First-principles data

Crystal  Space group  Theory  Remark  Result
IrAgCs₂Cl₆  P3̄m1  PET-OMAD-S (machine-learned potential)  -  elastic constant C44 0.91 GPa; Poisson's ratio (Hill average) 0.316; longitudinal speed of sound in a polycrystal 1.787 km/s; transverse speed of sound in a polycrystal 0.927 km/s; elastic Debye temperature 100.5 K
Y4RuAg3  P4/mmm  PET-OMat-S (machine-learned potential)  -  elastic constant C44 32.82 GPa; Poisson's ratio (Hill average) 0.321; longitudinal speed of sound in a polycrystal 3.983 km/s; transverse speed of sound in a polycrystal 2.044 km/s; elastic Debye temperature 239.8 K
Sn₂Pb₃S₄Se  R3m  DFT (PBEsol)  -  elastic constant C44 51.34 GPa; Poisson's ratio (Hill average) 0.266; longitudinal speed of sound in a polycrystal 3.833 km/s; transverse speed of sound in a polycrystal 2.164 km/s; elastic Debye temperature 244.0 K
RhTiAs  F4̄3m  r2SCAN meta-GGA  -  elastic constant C44 75.91 GPa; Poisson's ratio (Hill average) 0.341; longitudinal speed of sound in a polycrystal 5.805 km/s; transverse speed of sound in a polycrystal 2.851 km/s; elastic Debye temperature 372.4 K
ZnNiAgSr  R3m  MACE-MPA-0 (machine-learned potential)  -  elastic constant C44 7.44 GPa; Poisson's ratio (Hill average) 0.346; longitudinal speed of sound in a polycrystal 3.348 km/s; transverse speed of sound in a polycrystal 1.623 km/s; elastic Debye temperature 191.2 K
Na2SrPbCl6  R3  MACE-MPA-0 (machine-learned potential)  -  elastic constant C44 10.09 GPa; Poisson's ratio (Hill average) 0.311; longitudinal speed of sound in a polycrystal 3.204 km/s; transverse speed of sound in a polycrystal 1.677 km/s; elastic Debye temperature 179.9 K
CsLiHgSe2  I-4m2  PET-MAD-S 1.6 (machine-learned potential)  -  elastic constant C44 12.39 GPa; Poisson's ratio (Hill average) 0.248; longitudinal speed of sound in a polycrystal 2.645 km/s; transverse speed of sound in a polycrystal 1.530 km/s; elastic Debye temperature 164.6 K
AuCuGa2Se4  I-4  SevenNet-l3i5 (machine-learned potential)  -  elastic constant C44 20.62 GPa; Poisson's ratio (Hill average) 0.367; longitudinal speed of sound in a polycrystal 3.577 km/s; transverse speed of sound in a polycrystal 1.639 km/s; elastic Debye temperature 190.3 K
Hf2CS  R3m  PET-OMat-S (machine-learned potential)  -  elastic constant C44 143.8 GPa; Poisson's ratio (Hill average) 0.211; longitudinal speed of sound in a polycrystal 5.548 km/s; transverse speed of sound in a polycrystal 3.357 km/s; elastic Debye temperature 448.9 K
Zn₅S₄Te  R3m  PET-MAD-S 1.6 (machine-learned potential)  -  elastic constant C44 27.73 GPa; Poisson's ratio (Hill average) 0.296; longitudinal speed of sound in a polycrystal 4.913 km/s; transverse speed of sound in a polycrystal 2.643 km/s; elastic Debye temperature 317.2 K
AuPd₂V  P4/mmm  PET-OMAD-S (machine-learned potential)  -  elastic constant C44 77.12 GPa; Poisson's ratio (Hill average) 0.348; longitudinal speed of sound in a polycrystal 4.624 km/s; transverse speed of sound in a polycrystal 2.231 km/s; elastic Debye temperature 304.9 K
Be₂LiKAs₂  P3̄m1  PET-OMAD-S+D3(BJ) (machine-learned potential)  doubtful: it relaxed to a cell whose proportions differ from the given one's by over 8%  elastic constant C44 33.48 GPa; Poisson's ratio (Hill average) 0.202; longitudinal speed of sound in a polycrystal 5.448 km/s; transverse speed of sound in a polycrystal 3.329 km/s; elastic Debye temperature 430.9 K
LaCu2P2  P-3m1  PET-MAD-S 1.6 (machine-learned potential)  -  elastic constant C44 30.85 GPa; Poisson's ratio (Hill average) 0.299; longitudinal speed of sound in a polycrystal 4.878 km/s; transverse speed of sound in a polycrystal 2.611 km/s; elastic Debye temperature 329.0 K
Zn₂Ni₂LaMg  P3̄m1  SevenNet-0 (machine-learned potential)  -  elastic constant C44 18.51 GPa; Poisson's ratio (Hill average) 0.383; longitudinal speed of sound in a polycrystal 3.936 km/s; transverse speed of sound in a polycrystal 1.715 km/s; elastic Debye temperature 220.6 K
AlNbO4  I-4m2  MACE-MPA-0+D3(BJ) (machine-learned potential)  -  elastic constant C44 54.30 GPa; Poisson's ratio (Hill average) 0.344; longitudinal speed of sound in a polycrystal 7.575 km/s; transverse speed of sound in a polycrystal 3.697 km/s; elastic Debye temperature 543.8 K
Mg4CuAl  I422  PET-OMat-S (machine-learned potential)  -  elastic constant C44 25.25 GPa; Poisson's ratio (Hill average) 0.343; longitudinal speed of sound in a polycrystal 5.258 km/s; transverse speed of sound in a polycrystal 2.569 km/s; elastic Debye temperature 318.6 K
InAuMg  F4̄3m  DFT-LDA  -  elastic constant C44 24.19 GPa; Poisson's ratio (Hill average) 0.369; longitudinal speed of sound in a polycrystal 3.576 km/s; transverse speed of sound in a polycrystal 1.630 km/s; elastic Debye temperature 197.0 K
ZnHg₄S₅  R3m  PET-MAD-S 1.6 (machine-learned potential)  -  elastic constant C44 14.59 GPa; Poisson's ratio (Hill average) 0.376; longitudinal speed of sound in a polycrystal 3.359 km/s; transverse speed of sound in a polycrystal 1.498 km/s; elastic Debye temperature 172.8 K
Ac2SH4  R-3m  PET-OMat-S+D3(BJ) (machine-learned potential)  -  elastic constant C44 32.53 GPa; transverse speed of sound in a polycrystal 2.336 km/s; elastic Debye temperature 310.9 K
CsLuO2  P63/mmc  MACE-MPA-0 (machine-learned potential)  -  elastic constant C44 31.30 GPa; Poisson's ratio (Hill average) 0.265; longitudinal speed of sound in a polycrystal 4.447 km/s; transverse speed of sound in a polycrystal 2.514 km/s; elastic Debye temperature 318.1 K
V₃NbTa₂C₃  P3m1  PET-OMat-S (machine-learned potential)  -  elastic constant C44 65.80 GPa; Poisson's ratio (Hill average) 0.322; longitudinal speed of sound in a polycrystal 5.912 km/s; transverse speed of sound in a polycrystal 3.030 km/s; elastic Debye temperature 435.0 K
ZnCuAgBa  R3m  SevenNet-l3i5 (machine-learned potential)  -  elastic constant C44 8.97 GPa; Poisson's ratio (Hill average) 0.362; longitudinal speed of sound in a polycrystal 3.148 km/s; transverse speed of sound in a polycrystal 1.466 km/s; elastic Debye temperature 167.9 K
Hf₂CTe  R3̄m  PET-MAD-S 1.6 (machine-learned potential)  -  elastic constant C44 97.77 GPa; Poisson's ratio (Hill average) 0.204; longitudinal speed of sound in a polycrystal 4.836 km/s; transverse speed of sound in a polycrystal 2.947 km/s; elastic Debye temperature 372.6 K
TaTi₂WC₄  R3m  MACE-MPA-0 (machine-learned potential)  -  elastic constant C44 221.9 GPa; Poisson's ratio (Hill average) 0.251; longitudinal speed of sound in a polycrystal 7.555 km/s; transverse speed of sound in a polycrystal 4.358 km/s; elastic Debye temperature 658.3 K